1. Nb2W2STe7 (P3m1, No. 156), Cl_S center, 1-in-4 replacement: HSE06 (remark: doubtful: it includes the strain energy of another functional's geometry) substitution energy E_sub 0.88 eV
2. Si4C3Ge (Pmm2, No. 25), P_C center (site 2 of 2), 1-in-12 replacement: r2SCAN substitution energy E_sub 0.81 eV
3. Ge2As2Te5 (P-3m1, No. 164), Sb_As center, 1-in-8 replacement: revTPSS (remark: doubtful: it includes the strain energy of another functional's geometry) substitution energy E_sub -0.26 eV
4. CsRbCd2P2 (P-3m1), C substituting for P, 1 in 8: MS1 (remark: doubtful: it includes the strain energy of another functional's geometry) substitution energy E_sub 4.77 eV